formula, space group, system, method, remark, result, experiment
Sr2HfTiO6, I4/m, -, DFT (PBE), -, lattice constant a 5.670 Å; lattice constant c 8.121 Å; density 6.329 g/cm³; mean distance to the nearest neighbour 2.123 Å; shortest distance between two atoms 1.982 Å, -
BaCaW2O8, I-4, -, PET-OMat-S (machine-learned potential), -, shear modulus (Hill average) 24.19 GPa; Young's modulus (Hill average) 64.12 GPa; highest zone-centre vibration of the computed cell 867.6 cm⁻¹; energy of mixing from CaWO4 and BaWO4 in the I41/a structure 34.97 meV/atom; Poisson's ratio (Hill average) 0.325; longitudinal speed of sound in a polycrystal 3.965 km/s, -
HfTa4C5, C2/m, -, PET-MAD-S 1.6 (machine-learned potential), -, bulk modulus 249 GPa, -
face-centered cubic Al, -, "Hg on a lattice site (Hg_Al), 1 in 27", DFT (PBE), -, density of states within about 0.4 eV of the Fermi level 0.397 states/eV per atom, -
BeAl2O4, P21/m, -, DFT-LDA, -, hole mass (harmonic mean over directions) 2.198 m_e, -
L10 PdPt, -, -, DFT (PBEsol), doubtful, energy of mixing from Pd and Pt in the Fm-3m structure -32.79 meV/atom, -
Al2SbBi, I-42d, -, DFT (PBE), -, density 5.040 g/cm³; mean distance to the nearest neighbour 2.724 Å; lattice constant a 6.331 Å; lattice constant c 12.65 Å; mean distance from Al to its 4 nearest neighbours 2.741 Å, -
Pt4Pd, C2/m, "(1 0 0)-oriented surface, 12.0 Å film", PW91, -, density of states within about 0.2 eV of the Fermi level 1.813 states/eV per atom, -
Na3As-type Na3Sb, -, "(0001)-oriented surface, 4.8 Å film", PBE+D3, doubtful: it includes the strain energy of another functional's geometry, surface energy 0.46 J/m², -
W, Im-3m, "(1 1 0)-oriented surface, 4.5 Å film", r2SCAN meta-GGA, doubtful: it includes the strain energy of another functional's geometry, surface energy 3.32 J/m², W (Im-3m): mean surface energy = 2.9 J/m²
hexagonal HfB2, -, "(11-20)-oriented surface, 9.4 Å film", r2SCAN meta-GGA, -, surface energy 3.78 J/m², -
Cd3CoSe2S2, Amm2, -, DFT (PBE), -, density 4.986 g/cm³; mean distance to the nearest neighbour 2.476 Å; lattice constant a 4.183 Å; lattice constant b 8.330 Å; lattice constant c 11.82 Å; mean distance from S to its 4 nearest neighbours 2.515 Å, -
Sn2GeSiO8, Cmmm, "neutral O vacancy (V_O) (next to 1 Ge and 2 Sn), 24-atom cell, from the pure elements", MACE-MPA-0 (machine-learned potential), -, defect formation energy 4.38 eV, -
In4NPAs2, R3m, "neutral In vacancy (V_In) (next to 1 N), 32-atom cell", r2SCAN meta-GGA, -, largest shift of a host atom 0.224 Å, -
zinc-blende GaBi, -, "(1 1 0)-oriented surface, 6.7 Å film", DFT (PBEsol), -, mean distance to the nearest neighbour 2.738 Å; distance between the film's outermost nuclei 5.007 Å; shortest distance between two atoms 2.734 Å, -
Zr6AlSn, Pm-3, "Ge atom occupying an Al lattice site (Ge_Al), 1 in 4", TPSS, -, density of states within about 0.4 eV of the Fermi level 1.230 states/eV per atom, -
ordered Si1.5Ge0.5C, C2, -, DFT (PBEsol), -, lattice constant a 10.43 Å; lattice constant b 4.723 Å; lattice constant c 6.772 Å; β of the conventional cell 107.5 °, -
In4AlPAs4, Imm2, -, DFT (PBEsol), doubtful: the gap is so narrow that the bands may be crossed or inverted, calculated band gap 0.08 eV, -
HfTaNbC3, P3m1, -, revPBE, -, density of states within about 0.4 eV of the Fermi level 0.293 states/eV per atom, -
ordered SnS0.5Se1.5, Cm, "isolated sheet, 2 layers", PBE+D3(BJ), -, hole mass (harmonic mean over directions) 0.350 m_e, -
Bi4Sb2Te9, C2/m, -, r2SCAN+D3(BJ), -, mean spacing of the layers 10.50 Å, -
Ti4NbN5, C2/m, -, r2SCAN meta-GGA, -, lattice constant a 10.04 Å; lattice constant b 3.017 Å; lattice constant c 7.423 Å, -
HfTiGe2Te8, Cm, "isolated sheet, 2 layers", r2SCAN+rVV10, -, calculated band gap 0.53 eV, -
BiSbTeSe2, -, isolated sheet, r2SCAN meta-GGA, doubtful, electron affinity 4.96 eV, -
ScInSe3, P3m1, "isolated sheet, 1 layer", PBE+D3(BJ), -, hole mass (harmonic mean over directions) 0.328 m_e, -
WMoS3Se, P3m1, "Cr substituting for Mo, 1 in 4", GFN1-xTB (tight binding), -, calculated widest gap near the Fermi level 0.638 eV; calculated gap between filled and empty levels 0.638 eV, -
AlB2P3, P3m1, "(11-20)-oriented surface, 8.5 Å film", HSEsol, -, electron affinity 4.55 eV, -
Ag2PdP2O7, C2/c, "N substituting for O (site 2 of 4), 1 in 14", DFT (PBE), doubtful, lattice constant a 16.54 Å, -
Sb2SSeTe, -, isolated sheet, DFT (PBEsol), -, lattice constant a 4.033 Å; height between the outermost atoms 6.819 Å, -
ordered In0.25Ga0.75Se, Cm, "isolated sheet, 2 layers", r2SCAN+D3(BJ), -, mean electron mass 0.16 electron masses, -
A-type Y2O3, P-3m1, "(0001) surface, 17.4 Å film", r2SCAN meta-GGA, -, calculated band gap 4.84 eV, "bulk Y2O3 (cubic, Ia-3): band gap = 5.6 eV"
zinc-blende SnC, F-43m, -, DFT (PBEsol), -, volume 16.1 Å³ per atom, -